First-principles data

* non-crystalline Ga-Zn oxide of metal composition Ga:Zn = 5:1, O atom (neighbours Ga at 1.84 Å (which has 4 O), Ga at 1.87 Å (4 O), Ga at 1.97 Å (5 O); 3.14 Å from the defect) at an O vacancy (charge +2; the missing O was bonded to 3 Ga; nearest metals Ga at 1.5 Å, Ga at 2.0 Å, Ga at 2.8 Å, Ga at 3.0 Å and Ga at 3.4 Å): r²SCAN with half a core hole (remark: such values missed their lab check; a learned potential made the glass) defect-induced shift of the same atom's O K-edge onset -0.42 eV, O K-edge absorption centroid shift relative to the same atom without the defect 0.29 eV
* non-crystalline In-Zn oxide of metal composition In:Zn = 5:1, O atom (neighbours In at 2.10 Å (which has 5 O), In at 2.12 Å (5 O), In at 2.30 Å (6 O), In at 2.31 Å (5 O); 2.43 Å from the defect) at an O vacancy (charge 0; the missing O was bonded to 4 In; nearest metals In at 1.9 Å, In at 2.3 Å, In at 2.5 Å, In at 2.7 Å and Zn at 3.1 Å): r²SCAN with a full core hole (remark: such values missed their lab check; a learned potential made the glass; it may ionize in a larger cell) defect-induced shift of the same atom's O K-edge onset -0.25 eV, O K-edge absorption centroid shift relative to the same atom without the defect -0.35 eV
* non-crystalline In-Zn oxide of metal composition In:Zn = 1:2, O atom (neighbours Zn at 1.97 Å (which has 4 O), Zn at 2.07 Å (5 O), In at 2.08 Å (5 O), In at 2.29 Å (5 O); 2.93 Å from the defect) at an O vacancy (charge 0; the missing O was bonded to 1 In and 3 Zn; nearest metals Zn at 1.7 Å, Zn at 1.8 Å, In at 2.2 Å, Zn at 2.7 Å and In at 3.0 Å): r²SCAN with a full core hole (remark: such values missed their lab check; a learned potential made the glass; it may ionize in a larger cell; includes a lasting rearrangement of the glass) defect-induced shift of the same atom's O K-edge onset -0.19 eV, O K-edge absorption centroid shift relative to the same atom without the defect 0.14 eV
* amorphous Ga-Zn oxide (Ga:Zn = 2:1), O atom (neighbours Ga at 1.84 Å (which has 4 O), Ga at 1.88 Å (3 O), Zn at 1.94 Å (4 O); 2.94 Å from the defect) at an O vacancy (charge 0; the missing O was bonded to 3 Ga; nearest metals Ga at 1.4 Å, Ga at 1.9 Å, Ga at 2.7 Å, Zn at 3.2 Å and Ga at 3.5 Å): r²SCAN with half a core hole (remark: such values missed their lab check; a learned potential made the glass) defect-induced shift of the same atom's O K-edge onset -0.38 eV, O K-edge absorption centroid shift relative to the same atom without the defect -0.07 eV